Computed values

formula & symmetry & theory & directional harmonic mean hole mass ⟨1/m$_{h}$*⟩⁻¹ [mₑ] \\
\hline
AgPbI3 & Cmc21 & r²SCAN+D3(BJ) & 1.501 \\